Computed values

Crystal  System  Method  Remark  Binding energy E_b of the chlorine 2p3/2 level with respect to the vacuum level of the surface without adsorbates (calibrated to one measured line) [eV]
bare monoclinic ZrO2(-111)  Cl atom (bonded to 2 Zr of the surface) of the adsorbed product of the step MoO2Cl2 → MoO2Cl* + Cl*, coverage 0.75 per nm²  r2SCAN ΔSCF on r2SCAN+rVV10 geometries  its lab check passed, but had no case like this; the product may have lower forms  203.23